Computed values

crystal; symmetry; system; theory; remark; result
Cl/Ge(110); -; "reaction SiH4(g) + Cl* → H* + SiH3Cl(g) (exchange with a surface group; the two bonds swap partners) at a surface Ge atom, 1.36 nm² surface cell"; HSE06-D3(BJ)//r²SCAN+rVV10; "not checked against measurements; includes the strain of a crowded layer"; "activation barrier (from the adsorbed state) 1.83 eV; transition-state energy (relative to the separated reactants) 1.66 eV; reverse barrier (from the adsorbed products) 2.56 eV; overall barrier (largest rise from any state to a later one, desorption included) 1.83 eV"
gas-phase ligand-exchange reaction NbBr₅ + SiH₃N(CH₃)₂ → Nb(N(CH₃)₂)Br₄ + SiH₃Br; -; -; ωB97X-D3(BJ); -; "reaction entropy at 298 K and 1 bar 0.9 J/(mol K); zero-point contribution to the reaction enthalpy -0.4 kJ/mol"
sapphire (Al₂O₃); -; native oxygen interstitial (Oᵢ), charge 0, atom: O with 4 Al at 1.84 to 2.05 Å, 3.2 Å from the defect; PBEsol ΔSCF on r²SCAN geometries; such values missed their lab check; core-level O 1s binding-energy shift (relative to the perfect crystal) -0.18 eV
gas-phase dissociation GeCl(OMe)⁻ → Ge(OMe) + Cl⁻; -; -; ωB97M-V//ωB97X-D3(BJ); not checked against measurements; dissociation energy at 0 K 1.50 eV
Si dangling bond with two C back-bonds and one N back-bond near the nitridated SiO2/4H-SiC(11-20) interface; -; 0.6 Å into the 4H-SiC from interface 2, total charge +1, reaction: Si-H + H in a bond of the channel → bare Si + H2; HSE06; "one path at one site in one model; the bonds that change differ from those named; this method missed its lab check"; "energy of the initial state relative to the neutral dangling bond alone, H2 in the gas and a hole at the valence edge of 4H-SiC -1.46 eV; energy of the transition state relative to the neutral dangling bond alone, H2 in the gas and a hole at the valence edge of 4H-SiC -0.51 eV; energy of the final state relative to the neutral dangling bond alone, H2 in the gas and a hole at the valence edge of 4H-SiC -1.56 eV"
amorphous InGaZnO4; -; O atom (bonded to 3 In and 1 Ga at 1.89 to 2.52 Å), defect-free, quenched sample 1; LAK on r²SCAN geometries; "such values missed their lab check; a learned potential made the glass"; quadrupole coupling C_Q of ¹⁷O 3.20 MHz
aqueous [Pt(C3H4N2)(OH)(H2O)2]⁺; -; "square planar, singlet, ligand bound by 1 ring N, protonated at ring N; ligand, in any protonation state: imidazole"; ωB97M-V/SMD//B3LYP-D4 with no outer waters; -; "HOMO energy -9.230 eV; LUMO energy (may be a diffuse state) 0.548 eV; continuum solvation energy -294.4 kJ/mol; dipole moment (about the center of mass) 6.92 D"
isolated system of one neutral ruthenium atom and one neutral rhodium atom; -; lowest-energy state found, ratio of the interatomic potential to the unscreened nuclear repulsion; scalar-relativistic r²SCAN; not checked against measurements; "screening function (0.7 Å apart) 0.0232; screening function (0.8 Å apart) 0.0153; screening function (0.9 Å apart) 0.0100; screening function (1 Å apart) 0.00660; screening function (1.1 Å apart) 0.00433; screening function (1.2 Å apart) 0.00281"
Al monomer on Pd(111); -; -; r²SCAN+rVV10; "this method missed its lab check on barriers; the slab's magnetism may be an artefact"; hopping diffusion barrier in the easiest direction 0.179 eV
amorphous SiO₂ with 4.1 OH/nm²; -; "bis(cyclopentadienyl)dimethylhafnium adsorbed on a full inhibitor layer of acetic acid (bound by AcOH + OH* → C2H3O2* + H2O; 3.4 per nm²), 1.45 nm² supercell, gas pressure 10 Pa"; transition-state theory on rev-vdW-DF2//r²SCAN+rVV10; "not checked against measurements; one patch of a glass that a learned potential made; the slab has a lower form; with estimated vibrations"; log10 of the equilibrium fractional coverage by the intact molecule, ignoring reactions (250 °C) -8.1
amorphous Al3Y; -; melt-quenched, atoms at rest; PBEsol + Kubo-Greenwood; "the same calculation in r2SCAN missed its lab check on glasses; a learned potential made the glass"; residual resistivity 127 μΩ cm
hydrogen adatom on a single layer of GaSe in vacuum, with no substrate; -; -; r²SCAN+rVV10 + SOC; "the same atoms are lower as another defect; such values missed their lab check"; "transition level above valence band (+1/-1) 1.54 eV; transition level below conduction band (+1/-1) 1.03 eV; transition level relative to the vacuum level (+1/-1) -4.52 eV"
gaseous TiCl3(NH3); -; name: amminetrichlorotitanium; binary-encounter-Bethe (BEB) theory on Hartree-Fock orbitals with an ωB97M-V threshold; "not checked against measurements; its ionization threshold is unsure; Hartree-Fock's electronic state may differ from DFT's"; "total electron-impact ionization cross section at 70 eV 15.4 Å²; total electron-impact ionization cross section at 100 eV 14.9 Å²; total electron-impact ionization cross section at 200 eV 11.8 Å²; total electron-impact ionization cross section at 500 eV 6.89 Å²; total electron-impact ionization cross section at 1000 eV 4.17 Å²"
Sn silicate Si-O scission by F⁻(aq) (cluster model Si(OH)₃-OSn(OH)₃); -; 1 M etchant, 3 more waters treated explicitly, associative channel; ωB97M-V/C-PCM//B3LYP-D4; "this method missed its lab check; the metal has fewer neighbors than in many solids, so may react far more easily than its film; the metal may hold too few waters; forms with a further bridge, which can be much lower, were left out"; "Gibbs energy barrier at 25 °C (largest rise from the reactants or any minimum reached first) 61.3 kJ/mol; log10 of the Eyring rate per bond in s⁻¹ (25 °C, 1 mol/L of etchant) 2.1"
clean InN(11-20); -; reaction Si (adatom) + In (top layer) → Si (top layer) + In (adatom) (an adatom's exchange into the top layer), 1.40 nm² cell; r²SCAN+rVV10; -; "zero-point correction to the activation barrier -0.02 eV; zero-point correction to the reaction energy 0.04 eV"
HfNiGe; Pnma; r2SCAN structure, axes b < a < c; r²SCAN; -; mean Fermi velocity 2.99 ×10⁵ m/s
amorphous In-Ga-Zn oxide (In:Ga:Zn = 3:1:1); -; "O atom (bonded to 4 In; 2.84 Å from the defect) at interstitial H (charge -1; as H on metal; nearest metals In at 2.0 Å, In at 2.0 Å, In at 2.8 Å, In at 2.9 Å and In at 3.0 Å)"; r²SCAN; "not checked against measurements; a learned potential made the glass; usually not the lowest form at this charge; includes a lasting rearrangement of the glass; without the cell's charged background, about 0.2 eV higher per unit of positive charge; with the core hole its sign may differ"; "initial-state O 1s binding-energy shift (relative to its element's mean in the defect-free film) -0.17 eV; initial-state O 1s binding-energy shift (relative to the same atom without the defect) 0.04 eV"
Mo(110) with 3.6 Br per nm² on its terrace; -; etch step *MoBr + *Br → MoBr2(g) (the Mo is an adatom, and takes Br from the terrace), 1.12 nm² cell; transition-state theory on rev-vdW-DF2//r²SCAN+rVV10; "not checked against measurements; the products lie above the transition state"; "log10 of the rate constant of crossing the barrier in s⁻¹ (25 °C) 8.9; log10 of the rate constant of crossing the barrier in s⁻¹ (250 °C) 10.5; log10 of the rate constant of crossing the barrier in s⁻¹ (600 °C) 11.3"
pristine monoclinic ZrO₂(-111); -; "etch step *Zr + *OH + HCl(g) → *Zr-Cl + H2O(g) (HCl turning OH into H2O; once the site has reacted with 1 HCl), 1.33 nm² surface cell"; r²SCAN+rVV10; "not checked against measurements; other bonds change too"; "reaction energy (from the separated reactants to the separated products) -0.31 eV; reaction energy (from the separated reactants to the separated products, at the best site found) -0.37 eV; desorption energy of the gaseous product 0.65 eV"
bare (001) surface of C54-TiSi₂; -; O atom (bonded to N, and to Ti of the surface) of intact adsorbed N2O, areal coverage of 0.64 per square nanometer; PBEsol ΔSCF on r²SCAN+rVV10 geometries; "not checked against measurements; the thin slab distorts; the surface is metastable, as it has a lower form; at best metastable, as a reacted form is lower"; core-level O 1s binding-energy shift (relative to O bonded to N in gaseous N2O, after adding the adsorbate-free surface's work function) -6.73 eV
Zn segregant at the Ti-terminated Ru(0001)/TiN(111) coincidence interface; -; lowest-energy site, one solute atom per 1.01 nm², 16:13 surface unit cell match, twist angle 13.9°, TiN strain 0.3% and 0.3%; r²SCAN; an idealized interface, with no sites tried inside the TiN; "shortest Zn-Ti distance from the solute 2.51 Å; shortest Zn-Ru distance from the solute 2.54 Å; Bader charge of the Zn solute 0.03 e; Hirshfeld magnetic moment of the Zn solute 0.00 μB; Voronoi volume of the Zn solute 14.3 Å³"
triclinic Ge₄Se₃S; P-1; carbon at the selenium position (CSe), ordered alloy, Wyckoff position 2i, coordinated by 3 Ge at an average distance of 2.57 Å; HSE06; "may be too deep; a charge may not be stable"; "transition level above valence band (-1/-2) 0.45 eV; transition level below conduction band (-1/-2) 1.03 eV"
hydroxylated bixbyite In2O3(111), with 3.4 bridging OH per nm²; -; "C atom (in C6H6N; bonded to N and 2 C) of the adsorbed product of the step OH* + aniline → NHPh* + H2O, coverage 0.56 per nm²"; HSE06 ΔSCF on r²SCAN+rVV10 geometries; "not checked against measurements; the product may have lower forms"; core-level C 1s binding-energy shift (relative to C bonded to N and 2 C in gaseous aniline) -1.26 eV
polar orthorhombic HfO₂ (Pca2_1) (010) surface; -; polar axis c, with water at a chemical potential of -1.5 eV from a free molecule's energy at 0 K, lowest termination found; r²SCAN+rVV10; this method missed its lab check; surface energy 1.69 J/m²
Os2Al3; I4/mmm; interstitial O; LAK + defect scattering theory; "not checked against measurements; spin-orbit coupling would change it"; residual resistivity in the dilute limit (averaged over directions) 58.1 μΩ cm per at.%
gaseous Mo(OH)2⁻; -; quartet, anion of: dihydroxomolybdenum; PBE0-D3(BJ)//ωB97X-D3(BJ); -; electronic energy of the sextet relative to the quartet 0.07 eV
Pca2_1 HfO₂:Sc with 6.25% Sc on the cation sublattice and 1.56% compensating plus 3.12% uncompensated V_O on the O sublattice; -; fully relaxed, single Hf₃₀Sc₂O₆₁ SQS; HSE06; not checked against measurements; "Hill bulk modulus 208 GPa; Hill shear modulus 107 GPa"
amorphous InGaO_x (In/Ga = 1/1); -; O atom (bonded to 1 In and 2 Ga at 1.81 to 2.14 Å), defect-free, melt-quenched sample 1; LAK on r²SCAN geometries; "such values missed their lab check; a learned potential made the glass"; quadrupole coupling C_Q of ¹⁷O 4.00 MHz
the Σ53 (6-41)[11-2] symmetric tilt grain boundary in diamond-cubic Si; -; -; r²SCAN; may depend on the cell's size; radius of the largest interstitial hole, to the nearest nucleus 2.73 Å
AlH(CH₃)₂Cl(a) → AlH(CH₃)₂(a) + Cl(a) on NiAl(110)-Al/Ni; -; -; rev-vdW-DF2; -; "Al-Cl distance in the transition state (breaking bond) 2.44 Å; magnitude of the transition state's imaginary frequency (rigid slab) 76 cm-1; net Bader charge on the adsorbate in the transition state -0.82 e; zero-point correction to the forward barrier -0.01 eV"
a shorted capacitor of wurtzite Al0.67Sc0.33N (0001) between Pt(111) electrodes; -; 8 cation planes thick, ordered alloy with zigzag chains of the rarer cation, fcc Pt strained to fit the film, abrupt single-domain model, with 1/3 H added for each outermost cation at its top interface, polarized toward the top interface; PBEsol on r²SCAN+rVV10 geometries; the same calculation in HSE06 missed its lab check; "electron barrier (interface that the polarization points away from) 1.56 eV; electron barrier (interface that the polarization points toward) 1.81 eV; hole barrier (interface that the polarization points away from) 1.30 eV; hole barrier (interface that the polarization points toward) 1.05 eV"
first transition state in the aqueous cleavage of the In-O bond of In(OH)2(H2O)-OIn(OH)2(H2O) (a cluster model of In2O3) by HF2⁻ with NH4⁺; -; "3 further explicit waters, etchant at 1 mol/L, its parts already together, a path on which the metal first binds the new group; at this point: In-F forms"; B3LYP-D4/C-PCM; -; "In-O distance (bond to the leaving group) 2.120 Å; magnitude of the imaginary frequency 67 cm-1; In-F distance (forming bond) 2.842 Å; angle between the forming bond and the bond to the leaving group 64 degrees"